Computed values

## low-density non-crystalline InGaZnO$_{4}$ (mass density 4.75 g/cm³), Ga atom (neighbours O at 1.84, 1.84, 1.85 and 1.85 Å; nearest metal Ga at 2.88 Å; 5.58 Å from the defect) at an O vacancy (charge +1; the missing O was bonded to 1 In, 1 Ga and 2 Zn; nearest metals Zn at 2.1 Å, Ga at 2.2 Å, In at 2.4 Å, Zn at 2.9 Å and Zn at 2.9 Å)
LAK on r²SCAN geometries results
remark: a learned potential made the glass; this form is never the stable one in HSE06
site-projected s spin magnetisation (PAW sphere): 0.004 electrons
atomic p spin population (PAW sphere): 0.004 electrons
local d spin magnetization in the PAW sphere: 0.001 electrons

## CH$_{3}$N(C)CH$_{3}$* → CH$_{3}$N(C)CH$_{2}$* + H* on Co(0001)
harmonic transition-state theory on r²SCAN+rVV10//rev-vdW-DF2 results
remark: the same calculation in rev-vdW-DF2 missed its lab check on barriers
log10 k$_{f}$(200 °C) in s⁻¹: -0.4
log10 k$_{f}$(300 °C) in s⁻¹: 1.7
log10 k$_{f}$(400 °C) in s⁻¹: 3.2
log10 of the reverse rate coefficient in s⁻¹ per surface site at 300 °C, for unit coverages of the reacting species: 6.8

## C$_{2}$H$_{2}$ bound to hydroxylated α-Al$_{2}$O$_{3}$(0001), areal density of bridging OH 15.3/nm², undissociated, 0.73 molecules/nm²
r²SCAN+rVV10 results
change in vacuum level on adsorption: 0.02 eV

## freestanding (100)-oriented cubic fluorite CeO$_{2}$ (Fm-3m) film 7 cation layers thick, zero adsorbate coverage
one-shot HSE06 on r²SCAN+rVV10 orbitals and geometries results
remark: this method missed its lab check; the k-mesh can miss a band edge
ionisation energy from the bulk band edge (mean of both faces): 8.14 eV

## free-standing ZrO$_{2}$ slab (parent phase: polar orthorhombic Pca21, orientation: (011), cation layers: 8), polar axis along c, 1 × (O → 2 F) per face per 38 Å² cell, face polarity as cut
r²SCAN+rVV10 results
remark: not checked against measurements; the film left that phase as it relaxed, and what it became depends on the search
average bond distance in metal layer 7 counting from the positively polarised surface: 2.149 Å
average bond distance in metal layer 8 counting from the positively polarised surface: 2.082 Å

## SiH(NMe2)3 adsorbed on Si(100)-(2×1), with one OH and one H on each dimer, and every OH on the same side of the row, coverage 0.85 per nm², intact
r²SCAN+rVV10 results
total Bader charge summed over the adsorbate atoms, net of nuclear charge: 0.09 e
change in vacuum level on adsorption: -0.58 eV

## two-quintuple-layer α-In$_{2}$Se$_{3}$ slab (tetrahedral sides adjoining the van der Waals gap) during interlayer slip from AcBbA-BcCaB to AcBbA-CaAbC, strain: +2% biaxial, stacking order: bottom → top, anions: uppercase
DFT-LDA results
remark: not checked against measurements; a layer's own planes slip at some shifts, so it may keep its form only by symmetry
shear domain wall energy (Frenkel-Kontorova model): 0.726 eV/nm
tensile-type domain boundary energy (Frenkel-Kontorova): 1.287 eV/nm
domain wall (DW) width (tensile type, Frenkel-Kontorova estimate): 5.51 nm

## perovskite-type PbTiO$_{3}$, P4mm film in (001) orientation, strained -2% along both in-plane directions
r²SCAN+rVV10 results
remark: not checked against measurements
mean Pb–X distance (X = bonded atom): 2.646 Å
smallest nearest-neighbor distance around Pb: 2.518 Å
ECoN(Pb): 8.3
maximum displacement of lead atoms from their ideal sites: 0.47 Å
mean Ti–X distance (X = bonded atom): 1.922 Å
smallest nearest-neighbor distance around Ti: 1.769 Å

## clean TiN(100), surface Ti atom (bonded to 5 N, and to C of the adsorbate; 0.1 Å above the adsorbate-free surface's top heavy atom) beside intact adsorbed pyridine, areal coverage of 0.86 per square nanometer
r²SCAN ΔSCF on r²SCAN+rVV10 geometries results
remark: its lab check passed, but had no case like this
XPS chemical shift of Ti 2p3/2 from the substrate component: 0.29 eV
Ti 2p3/2 CLS in the initial-state approximation, relative to the substrate peak: 0.29 eV
final-state (screening) contribution to the Ti 2p3/2 binding energy shift from the substrate line: 0.00 eV

## adsorbate-free Ir (111) facet, surface Ir atom (bonded to 9 Ir, and to O of the adsorbate; 0.1 Å above the adsorbate-free surface's top heavy atom) beside intact adsorbed HCOOH, areal coverage of 0.98 per square nanometer
r²SCAN ΔSCF on r²SCAN+rVV10 geometries results
Ir 4f7/2 core-electron binding energy (CEBE) from E$_{F}$ on a scale anchored to one measured line: 60.68 eV
XPS chemical shift of Ir 4f7/2 from the substrate component: -0.13 eV
Ir 4f7/2 CLS in the initial-state approximation, relative to the substrate peak: -0.16 eV
final-state (screening) contribution to the Ir 4f7/2 binding energy shift from the substrate line: 0.03 eV

## aqueous cleavage of the Ge-Si bond of GeH-Si at a corner of a ten-atom cage cut from silicon and capped with H, as on a (111) face, with Si elsewhere (a cluster model of SiGe) by HF, explicit solvation by 3 extra waters, 1 molar etchant, direct channel, not via an adduct
ωB97M-V/C-PCM//B3LYP-D4 results
remark: this method missed its lab check; ωB97M-V's barriers for Ge and SiGe are far above those from measured etch rates
ΔG‡ at 25 °C (maximum rise in G from the reactants or any prior minimum): 202.9 kJ mol⁻¹
base-10 logarithm of the per-bond Eyring rate in s⁻¹ at 25 °C and an etchant concentration of 1 mol L⁻¹: -22.7

## disordered RuO2 layer on Ru(0001), with 3.8 OH per nm² (a model of ruthenium's native oxide), reaction O-[C3H9Si]* + MoCl5 → O-MoCl4* + [C3H9Si]Cl at a full inhibitor layer of (dimethylamino)trimethylsilane (bound by SiMe3(NMe2) + H* → SiC3H9* + C2H7N; 2.5 per nm²), 1.57 nm² cell
rev-vdW-DF2//r²SCAN+rVV10 results
remark: not checked against measurements; its electronic state is in doubt; one patch of a glass that a learned potential made; other bonds change too
energy of the adsorbed products relative to the separated reactants: -1.45 eV
reaction energy from the separated reactants to the separated products: -1.18 eV

## H$_{2}$Se adsorbed on the fluorinated m-HfO$_{2}$(-111) surface with a surface F density of 18.3 nm⁻², undissociated, 0.76 molecules/nm²
ωB97M-V//r²SCAN+rVV10 results
remark: not checked against measurements; the surface is metastable, as it has a lower form; a bond of the surface opens
adsorption energy, negative when adsorption is favourable: -0.60 eV

## gas-phase reaction SiBr3Cl → SiBr3 + Cl
a collision-limit estimate on CCSD(T)//PBE0-D3(BJ) with Lindemann falloff results
remark: not checked against measurements
log k upper limit (base 10, k in s⁻¹) at 300 °C and 100 Pa N$_{2}$: -22.9

## Ru (P6$_{3}$/mmc, #194), decohesion between adjacent (11-20) planes, interlayer spacing 1.35 Å at the cleavage plane
r²SCAN results
remark: r2SCAN probably overstates the clean faces' magnetism
decohesion energy without relaxation at a separation of 1.4 Å beyond the equilibrium interplanar spacing: 5.023 J m⁻²
decohesion energy without relaxation at a separation of 1.9 Å beyond the equilibrium interplanar spacing: 5.995 J m⁻²
decohesion energy without relaxation at a separation of 2.6 Å beyond the equilibrium interplanar spacing: 6.748 J m⁻²
decohesion energy without relaxation at a separation of 3.6 Å beyond the equilibrium interplanar spacing: 7.165 J m⁻²
energy per unit area to pull the two halves far apart without relaxation: 7.306 J m⁻²

## Si$_{0.5}$Ge$_{0.5}$(100)-(2×1):H (1 H per dimer atom), reaction SiH3Me → SiH2Me* + H* (opening one of the surface's Si-Ge bonds; SiH3Me = methylsilane), 1.22 nm² supercell, gas pressure 10 Pa
transition-state theory on r²SCAN+rVV10 results
remark: this method missed its lab check on sticking probabilities; one random arrangement of the alloy; with estimated vibrations
base-10 logarithm of the per-site net rate in s⁻¹ at 150 °C, assuming no competing reactions: -19.2
base-10 logarithm of the per-site net rate in s⁻¹ at 250 °C, assuming no competing reactions: -15.1
base-10 logarithm of the per-site net rate in s⁻¹ at 350 °C, assuming no competing reactions: -12.3
base-10 logarithm of the per-site net rate in s⁻¹ at 450 °C, assuming no competing reactions: -10.3

## reaction Ti(CH3CH(CH3)O)* + H* → Ti* + CH3CH(CH3)OH* on Si-terminated C54-TiSi2(111)
optB88-vdW//rev-vdW-DF2 results
remark: the same calculation in rev-vdW-DF2 missed its lab check; the saddle is only one stage's, and another may be higher; DFT didn't follow the whole path
activation energy E$_{a}$ (reference: reactants adsorbed separately): 1.91 eV

## adsorbed Zn monomer on two Zn monolayers grown pseudomorphically on Cu(111)
r²SCAN+rVV10 results
remark: not checked against measurements; the added element's arrangement is assumed
E$_{a}$ for hopping along the fast-diffusion direction: 0.008 eV

## freestanding (110)-oriented monoclinic Hf$_{0.5}$Zr$_{0.5}$O$_{2}$ (P21/c) thin film with a thickness of 6 cation layers, alternately stacked hafnium and zirconium planes, uncoated
HSE06 on r²SCAN+rVV10 geometries results
remark: not checked against measurements; the k-mesh can miss a band edge
ionisation potential averaged over the two faces: 6.68 eV
electron affinity averaged over both surfaces: 1.56 eV
computed energy gap (counting any surface states): 5.12 eV

## free pair of neutral zirconium and molybdenum atoms, head-on impact, CM-frame energies, lowest electronic state obtained
scalar-relativistic Hartree-Fock results
remark: not checked against measurements
distance of closest approach at 3000 eV: 0.4708 Å

## SiH$_{4}$(ads) on Mo(110)
rev-vdW-DF2 results
remark: some starts fell apart, so it may be short-lived
d$_{min}$(Si–Mo), adsorbate Si to surface Mo: 2.51 Å
d$_{min}$(H–Mo), adsorbate H to surface Mo: 1.82 Å
length of the longest Si-H bond within the adsorbed species: 1.77 Å

## wurtzite AlN with Si on 6.25% of the cation sites and compensating vacancies on 2.08% of the cation sites, (0001) film at +2% biaxial strain, one quasi-random Al44Si3N48 cell, single domain
r²SCAN results
remark: not checked against measurements
piezoelectric coefficient e$_{33}$: 1.85 C m⁻²
piezoelectric coefficient e$_{31}$: -0.45 C m⁻²
piezoelectric coefficient e$_{15}$: -0.17 C m⁻²
e$_{31}$,f: -1.03 C m⁻²

## CO adsorbed on β-Si3N4(0001) with 6.0 F and 6.0 NH per nm², coverage 0.67 per nm², intact
rev-vdW-DF2//r²SCAN+rVV10 results
remark: not checked against measurements
adsorption energy, negative when adsorption is favourable: -0.17 eV

## ferroelectric TaLiO$_{3}$ (R3c, #161), Na atom occupying a Li lattice site (Na$_{\mathrm{Li}}$)
DD-RSH-CAM results
remark: the carriers may be the host's own; a charge may not be stable
(4+/3+) thermodynamic transition level above the valence band edge: 1.41 eV
(4+/3+) thermodynamic transition level below the conduction band edge: 5.21 eV